When gaseous Ni(SiCl3)Cp is calculated with r2SCAN-D4//ωB97X-D3(BJ) (remark: a ground state's spin is unsure), the singlet–triplet gap (E$_{S}$ − E$_{T}$) is -21.8 kJ mol⁻¹.
We ran r2SCAN-D4//ωB97X-D3(BJ) on gaseous Ru(SiHCl2)Cl3 and found that its singlet–triplet gap (E$_{S}$ − E$_{T}$) is 2.3 kJ mol⁻¹.
When gaseous IrO(C2H4)(acac) (acac: acetylacetonate) is calculated with r2SCAN-D4//ωB97X-D3(BJ) (remark: the singlet is spin-contaminated, so the true gap may be twice this; strong spin-orbit coupling is left out), the singlet–triplet gap (E$_{S}$ − E$_{T}$) is 32.2 kJ mol⁻¹.
We ran PW6B95-D3(BJ)//ωB97X-D3(BJ) on gaseous Ni(HCOO)(acac) (acac: acetylacetonate) (remark: the singlet is spin-contaminated, so the true gap may be twice this; a ground state's spin is unsure) and found that its singlet–triplet gap (E$_{S}$ − E$_{T}$) is -1.0 kJ mol⁻¹.
When gaseous Mo(CH3CH2O)Cl3 is calculated with ωB97M-V//ωB97X-D3(BJ) (remark: the singlet is spin-contaminated, so the true gap may be twice this), the singlet–triplet gap (E$_{S}$ − E$_{T}$) is 33.7 kJ mol⁻¹.
We ran PW6B95-D3(BJ)//ωB97X-D3(BJ) on gaseous Mo(CH3O)Br3 (remark: the singlet is spin-contaminated, so the true gap may be twice this) and found that its singlet–triplet gap (E$_{S}$ − E$_{T}$) is 31.6 kJ mol⁻¹.
We ran ωB97M-V//ωB97X-D3(BJ) on gaseous MoH2Cl2 (remark: the singlet is spin-contaminated, so the true gap may be twice this) and found that its singlet–triplet gap (E$_{S}$ − E$_{T}$) is 34.5 kJ mol⁻¹.
When gaseous Ni(C2H5)Cl2I is calculated with r2SCAN-D4//ωB97X-D3(BJ) (remark: spin-contaminated; a ground state's spin is unsure; a species has a lower, rearranged form), the singlet–triplet gap (E$_{S}$ − E$_{T}$) is -34.5 kJ mol⁻¹.
We ran PBE0-D3(BJ)//ωB97X-D3(BJ) on gaseous Co(cyclo[C(CH2CH2)CHCHCHCH])(EtCp) (remark: a species has a lower, rearranged form) and found that its singlet–triplet gap (E$_{S}$ − E$_{T}$) is 16.5 kJ mol⁻¹.
We ran r2SCAN-D4//ωB97X-D3(BJ) on gaseous RhOCl(PF3)2 (remark: the singlet is spin-contaminated, so the true gap may be twice this; a species has a lower, rearranged form) and found that its singlet–triplet gap (E$_{S}$ − E$_{T}$) is 30.0 kJ mol⁻¹.